Crystal	Symmetry	System	Theory	Remark	Result
SrS3	-	(100)-oriented film, approximately 13 Å thick, with Te on the outermost S sites	BEEF-vdW	-	ionization energy 5.4 eV
GaAl7P3As5	Pm	neutral As vacancy (site 4 of 5), 32-atom cell	LDA	doubtful: the moment doesn't fit the electron count, so bands are partly filled on this k-mesh	M_tot per cell 0.730 μB; highest spin moment of any atom 0.042 μB
Na2MgSnSe4(100) surface	I-4	13.8-Å-thick slab	HISS	-	calculated bandgap energy 3.0 eV
Hf2SSe3	P21/m	2D form, number of layers: 1	TASK	-	harmonic mean of the directional hole effective masses 0.241 m_0
V7Ge	I4/mmm	-	PET-MAD-S 1.6 (machine-learned potential)	-	VRH shear modulus G 48.83 GPa; aggregate Young's modulus Y (VRH) 133.7 GPa; C11 236.1 GPa; C12 126.1 GPa; C13 143.2 GPa; C33 233.0 GPa
Ta3Te4(0001) surface	P63/m	7.1-Å-thick slab	HSE06	-	calculated bandgap energy 0.0 eV
IrCo5Ni	I4mm	(100) surface, 5.1 Å film	HSE06	doubtful: the cells may differ in a second way, such as a distortion that only some of them made, so their differences needn't come from the stated change	work function Φ 4.5 eV
Ca5Au2Sn	Fmmm	neutral Sn vacancy (V(Sn)), simulation box of 32 atoms	HSE06	-	electronic density of states near the Fermi level (within about 0.4 eV) 0.513 states/eV per atom
LaSO	Cmce	(110) surface, 10.7 Å film	HSE06@PBE	-	conduction band minimum below the vacuum level 1.3 eV
In2Ga5P3Sb4	R3m	-	r2SCAN+SOC	-	E_form -0.3 eV per atom
Sb6S2Te7	C2/m	-	r2SCAN	-	a 21.47 Å; b 4.221 Å; lattice constant c 14.26 Å
Fe2CrCSn	P4/mmm	neutral antisite Cr on the Sn sublattice (Cr(Sn)), simulation box of 30 atoms	PBEsol+DMFT	-	maximum PM-phase persistent d-shell moment 2.568 μB; largest equal-time local magnetic moment of any d shell 3.280 μB
Ti4Mo(100) surface	I4/m	3.6-Å-thick slab	r2SCAN+rVV10	-	electronic density of states near the Fermi level (within about 0.2 eV) 1.952 states/eV per atom
Ba2ScBiO6	Fm-3m	substitutional Sb impurity at the Bi site (Sb(Bi)), 1 in every 4 substituted	r2SCAN	-	a 8.344 Å; mean distance between the dopant and its 6 nearest neighbours 2.011 Å; volumetric strain based on volume per atom -1.392 %
ThOHCl	R-3m	2D form, 2 monolayers	HISS	doubtful	electron band mass 2.84 m_0
CoGe2	I4/mcm	(101) surface, 9.4 Å film	LDA	-	electronic density of states near the Fermi level (within about 0.2 eV) 0.624 states/eV per atom